Simulation summary

formula  space group  system  functional  WF [eV]
intermetallic Fe2CoNi2  I4/mmm, no. 139  (110) surface, 5.2 Å thick film  PBEsol  4.86
NbN (niobium nitride)  -  (10-10) thin film, t ≈ 8 Å, outermost Nb atoms replaced with In  PBE  3.93
HfNbC2 (hafnium niobium carbide)  R-3m, no. 166  (10-10) surface, 5.5 Å thick film  PBE  4.04
intermetallic MgZrRuIn  P4mm, no. 99  (110) surface, 9.3 Å thick film  optB88-vdW  3.84